1. pristine bixbyite-type In<sub>2</sub>O<sub>3</sub>(111), surface In atom (bonded to 5 O, and to Cl of the adsorbate; 1.0 Å below the adsorbate-free surface's top heavy atom; one of 2 alike) beside reacted SiMe3Cl (split into C3H9Si (on O) and Cl (on In)), areal coverage of 0.56 per square nanometer: r²SCAN+rVV10 (remark: other products may be lower) shortest bond length In-O 2.11 Å, longest bond length In-O 2.30 Å, bond length In-Cl (to the adsorbate) 2.67 Å